Calculated properties

When the (100) surface of o-HfO2 (No. 29) (10.5-Å-thick slab) is calculated with HSE06@PBE, the calculated band gap is 5.92 eV. In the lab, bulk HfO2 (phase not stated) shows a band gap of 5.9 eV.

We ran HSE06@PBE on the (110) surface of cubic ZrSiO4 (No. 216) (8.8-Å-thick slab) and found that its calculated band gap is 2.78 eV. Experiment gives bulk ZrSiO4 (body-centred tetragonal, I41/amd) a band gap of 6.5 eV (approximate).